First-principles data

formula & case & functional & remark & nearest-neighbour Ir–N distance, charge state -1 [Å] & off-center distance of the Ir dopant, charge state -1 [Å] \\
\hline
alpha-Si3N4 & Ir_Si, at the 6c position, 4 × N at ⟨d⟩ = 1.74 Å & DFT-r2SCAN & this charge state isn't settled & 1.90 & 0.42 \\